Task: estimate the r²SCAN result for a Zn atom (bonded to 5 O; 2.70 Å from the defect) at interstitial H (charge -1; as a hydroxyl; nearest metals Ga at 2.3 Å, Zn at 2.4 Å, Ga at 2.5 Å, Ga at 2.5 Å and Zn at 2.7 Å) in gallium zinc oxide (amorphous, 2 Ga per 1 Zn) (remark: such values missed their lab check; a learned potential made the glass; metals trap two of the electrons; includes a lasting rearrangement of the glass).
Answer: C_Q(⁶⁷Zn) 33.8 MHz and η_Q 0.38

Task: estimate the HSE06 on r2SCAN geometries result for a Zn atom (bonded to 3 O; to 4 O without the defect; 3.99 Å from the defect) at an O vacancy (charge +2; the missing O was bonded to 2 Ga and 1 Zn; nearest metals Ga at 1.7 Å, Ga at 2.0 Å, Zn at 2.3 Å, Ga at 2.6 Å and Ga at 2.7 Å) in amorphous Ga-Zn oxide (Ga:Zn = 1:1) (remark: such values missed their lab check; a learned potential made the glass).
Answer: C_Q(⁶⁷Zn) 47.7 MHz

Task: estimate the LAK on r2SCAN geometries result for a Zn atom (bonded to 4 O; 3.84 Å from the defect) at interstitial H (charge -1; as H on metal; nearest metals Zn at 1.6 Å, Zn at 1.8 Å, Zn at 2.7 Å, Zn at 3.0 Å and Ga at 3.1 Å) in a-InGaZnO (In:Ga:Zn = 1:1:4) (remark: such values missed their lab check; a learned potential made the glass; usually not the lowest form at this charge).
Answer: C_Q(⁶⁷Zn) -20.0 MHz

Task: estimate the HSE06 on r2SCAN geometries result for a Zn atom (with a share of the trapped electrons; neighbours O at 1.97, 2.02 and 2.02 Å; nearest metal Zn at 2.32 Å; 2.17 Å from the defect) at an O vacancy holding one H (charge -1; as H on metal; the missing O was bonded to 5 Zn; nearest metals Zn at 2.0 Å, Zn at 2.0 Å, Zn at 2.2 Å, Zn at 2.4 Å and Zn at 2.5 Å) in amorphous Ga-Zn oxide (Ga:Zn = 1:5) (remark: such values missed their lab check; a learned potential made the glass; it may ionize in a larger cell; metals trap two of the electrons, and in HSE06 such forms are almost never as stable as charge +1).
Answer: C_Q(⁶⁷Zn) -12.2 MHz and η_Q 0.81

Q: What does HSE06 on r2SCAN geometries give for a Zn atom (bonded to 4 O; 2.74 Å from the defect) at an O vacancy (charge +2; the missing O was bonded to 3 In and 1 Ga; nearest metals Ga at 2.3 Å, In at 2.6 Å, In at 2.6 Å, In at 2.6 Å and Zn at 2.7 Å) in a-InGaZnO (In:Ga:Zn = 4:1:1) (remark: such values missed their lab check; a learned potential made the glass)?
A: The C_Q(⁶⁷Zn) is -14.5 MHz.

Q: What does r²SCAN give for a Zn atom (bonded to 4 O; 3.30 Å from the defect) at interstitial H (charge -1; as H on metal; nearest metals Ga at 1.6 Å, In at 2.6 Å, Ga at 2.7 Å, Zn at 2.7 Å and Ga at 2.8 Å) in a-InGaZnO (In:Ga:Zn = 2:1:1) (remark: such values missed their lab check; a learned potential made the glass; usually not the lowest form at this charge)?
A: The C_Q(⁶⁷Zn) is 14.4 MHz and the η_Q is 0.06.

Task: estimate the LAK on r2SCAN geometries result for a Zn atom (bonded to 4 O; to 3 O without the defect; 4.00 Å from the defect) at an O vacancy (charge +2; the missing O was bonded to 2 In and 2 Zn; nearest metals In at 2.4 Å, Zn at 2.5 Å, Zn at 2.7 Å, In at 2.8 Å and Zn at 2.9 Å) in amorphous In-Zn oxide (In:Zn = 1:2) (remark: such values missed their lab check; a learned potential made the glass; includes a lasting rearrangement of the glass; the sign means little, as η is near 1).
Answer: C_Q(⁶⁷Zn) 25.9 MHz

Q: What does LAK on r2SCAN geometries give for a Zn atom (bonded to 4 O; 2.85 Å from the defect) at an O vacancy holding two H (charge +2; as one H on metal and a hydroxyl; the missing O was bonded to 1 In, 1 Ga and 2 Zn; nearest metals Zn at 2.0 Å, Zn at 2.0 Å, In at 2.2 Å, Ga at 2.4 Å and Zn at 3.4 Å) in a-InGaZnO (In:Ga:Zn = 1:1:2) (remark: such values missed their lab check; a learned potential made the glass)?
A: The C_Q(⁶⁷Zn) is 31.3 MHz.

Q: What does r²SCAN give for a Zn atom (bonded to 5 O; 3.91 Å from the defect) at an O vacancy holding one H (charge -1; as H on metal; the missing O was bonded to 2 In and 2 Zn; nearest metals Zn at 2.1 Å, In at 2.2 Å, In at 2.3 Å, Zn at 2.8 Å and Zn at 3.0 Å) in indium zinc oxide (amorphous, 1 In per 3 Zn) (remark: such values missed their lab check; a learned potential made the glass; it may ionize in a larger cell; metals trap two of the electrons, and in HSE06 such forms are almost never as stable as charge +1)?
A: The C_Q(⁶⁷Zn) is -26.6 MHz and the η_Q is 0.37.

Task: estimate the r²SCAN result for a Zn atom (bonded to 4 O; 2.81 Å from the defect) at an O vacancy holding two H (charge 0; as two H on metals; the missing O was bonded to 1 Ga and 3 Zn; nearest metals Ga at 1.6 Å, Zn at 2.1 Å, Zn at 2.2 Å, Zn at 2.7 Å and Zn at 3.4 Å) in a-InGaZnO (In:Ga:Zn = 1:3:6) (remark: such values missed their lab check; a learned potential made the glass).
Answer: C_Q(⁶⁷Zn) 10.8 MHz and η_Q 0.81

Q: What does LAK on r2SCAN geometries give for a Zn atom (bonded to 4 O; 3.51 Å from the defect) at interstitial H (charge -1; as H on metal; nearest metals Ga at 1.6 Å, Ga at 2.3 Å, Ga at 2.6 Å, Ga at 3.0 Å and Ga at 3.2 Å) in gallium zinc oxide (amorphous, 5 Ga per 1 Zn) (remark: such values missed their lab check; a learned potential made the glass; usually not the lowest form at this charge)?
A: The C_Q(⁶⁷Zn) is -5.4 MHz.

Task: estimate the HSE06 on r2SCAN geometries result for a Zn atom (with a share of the trapped electrons; neighbours O at 1.97, 2.00 and 2.01 Å; nearest metal In at 2.65 Å; 2.88 Å from the defect) at an O vacancy holding one H (charge -1; as H on metal; the missing O was bonded to 1 Ga and 3 Zn; nearest metals Ga at 1.8 Å, Zn at 1.9 Å, Zn at 2.5 Å, Zn at 2.9 Å and Zn at 3.3 Å) in a-InGaZnO (In:Ga:Zn = 2:1:3) (remark: such values missed their lab check; a learned potential made the glass; it may ionize in a larger cell; metals trap two of the electrons, and in HSE06 such forms are almost never as stable as charge +1).
Answer: C_Q(⁶⁷Zn) 32.1 MHz and η_Q 0.18